First-principles data

hollandite-type MnO2 / PBEsol (remark: not the ground state) / magnetization M: 1.00 μ_B/atom
Li3PSe4 (I-42m) / r2SCAN / volume: 22.9 Å³/atom
Ag8Si (I4/mmm) / PET-OMAD-S (machine-learned potential) / bulk elastic modulus: 115 GPa
MoTi2Zn2Zr (Cmmm), +3% [001] uniaxial strain / HSE06 / volume: 16.7 Å³/atom
B2 PY / LDA (remark: doubtful) / ⟨vF⟩: 3.661 10⁵ m/s
Co2MnZn3 (Cmmm), -0.5% biaxial strain parallel to (001) / PBEsol / longest Co–neighbour distance in the first coordination sphere: 2.579 angstrom / strain component in the direction normal to (001): 0.717 %
BaBrPSr (R3m) / r2SCAN / elastic stiffness c33: 44.75 GPa / elastic stiffness c44: 18.37 GPa / polycrystalline Poisson's ratio ν (Hill average): 0.252 / polycrystalline longitudinal elastic wave velocity vl: 3.709 km/s / polycrystalline shear wave velocity: 2.135 km/s / ΘD (elastic): 216.4 K
CrF6InSn (P3) / r2SCAN+rVV10 (remark: doubtful) / bulk elastic modulus: 25 GPa
Al5P2AsSb2 (R3m), R3m order with 21% unlike pairs / PET-MAD-S 1.6 (machine-learned potential) / G_VRH: 35.87 GPa / Hill Young's modulus EH: 90.57 GPa / elastic stiffness c11: 114.6 GPa / elastic stiffness c12: 39.43 GPa / elastic stiffness c13: 32.80 GPa / elastic stiffness c33: 133.4 GPa
Pd3SSe4Te (P3m1) / rev-vdW-DF2 / reflectance R at λ = 589 nm: 75.12 % / index of refraction at 589 nm: 2.032 / optical constant k at λ = 589 nm: 4.845 / index of refraction at 193 nm: 1.647 / optical constant k at λ = 193 nm: 1.139
Se2Sr (Pnma) / PBEsol / bulk elastic modulus: 43 GPa
V8Zn (I4/mmm), +1% uniaxial strain along [100], other dimensions held / BEEF-vdW (remark: doubtful: the average over energy may be far from the value at the Fermi level itself, and can even change the other way) / DOS near EF (about ±0.2 eV): 1.288 states/eV per atom
TaAlGe (Cmcm) / vdW-DF-cx (remark: doubtful: it includes the strain energy of another functional's geometry) / heat of formation: -0.19 eV/atom
AgGe2Hf (P4/nmm) / r2SCAN / heat of formation: -0.28 eV/atom
As4BGa4Sb (R3m) / LDA / DOS near EF (about ±0.2 eV): 0.049 states/eV per atom
Au3BiIn (P3m1), +1% biaxial strain parallel to (0001) / r2SCAN / volume: 23.4 Å³/atom
N2PbSiTi4 (P-6m2) / HSE06 / lowest zone-centre optic mode frequency (negative when imaginary): 63.51 1/cm
Hf3TiPt6 (Amm2), +1% biaxial strain in the (001) plane / mBEEF / DOS near EF (about ±0.2 eV): 0.473 states/eV per atom
C2N2Se2Sn (P-1), pressure: 3 GPa / HSE06 / calculated direct band gap: 2.788 eV
La2O6SnSr (R3), +2% biaxial strain parallel to (0001) / r2SCAN / direction-averaged hole mass mh (harmonic mean): 1.578 m₀ / energy difference ΔE with respect to the unstrained lattice: 8.891 meV atom⁻¹ / mean biaxial stress (tension positive): 4.621 GPa
C4MoTa3 (I4/mmm) / r2SCAN+SOC / heat of formation: -0.52 eV/atom
C15H30InN3O3S3 (P-1) / r2SCAN+D3(BJ) / volume: 9.8 Å³/atom
AgNaS4SnZn (I-4), +3% biaxial strain parallel to (100) / PET-OMAD-S (machine-learned potential) / volume: 23.5 Å³/atom
Bi2Se3 (P21/m) / r2SCAN+D4 / calculated direct band gap: 1.284 eV; vs experiment: Bi2Se3 (tetradymite type, R-3m): band gap = 0.28 eV
AlNbO6Sr2 (P4/mmm) / PBEsol / heat of formation: -3.07 eV/atom
CoPTe (P213) / MGGAC / effective mass of electrons: 1.90 m₀
Sc2Se2Te (Immm), -1% biaxial strain parallel to (001) / SCAN+rVV10 / volume: 26.4 Å³/atom
Ni2Cu (P-3m1) / AM05 / magnetization M: 0.29 μ_B/atom
F6Li2Pb (P321) / HISS (remark: doubtful) / direction-averaged hole mass mh (harmonic mean): 4.356 m₀
Hf4Mn (I4/m) / r2SCAN / volumetric mass density: 12.97 g/cc / average distance from each atom to its closest neighbor: 2.715 angstrom / lattice parameter a: 7.806 angstrom / cell parameter along the c axis: 3.230 angstrom / mean bond length between the Hf site and its 14 nearest neighbours: 3.179 angstrom
PtGe2 (Pnnm) / LDA+SOC / calculated band gap Eg: 0.00 eV; vs experiment: band gap = 0 eV (metallic, no gap)
Cd3PbSeTe3 (Pmm2), +0.5% biaxial strain parallel to (001) / HSE06 / longest Se–neighbour distance in the first coordination sphere: 2.932 angstrom / strain component in the direction normal to (001): -0.692 %